Calculated properties

crystal	symmetry	system	functional	remark	highest Γ-point phonon frequency [cm⁻¹]
TiTa2Nb3	P4/mmm	-	HISS	without LO-TO splitting	209
MoN	P63/mmc	+2.4% biaxial strain in the (11-20) plane	r²SCAN	without LO-TO splitting	559